Simulation summary

Within PBEsol+SOC, UPd₂Pb₂ (I4/mmm, #139) is found to have a calculated electronic band gap of 0.00 eV.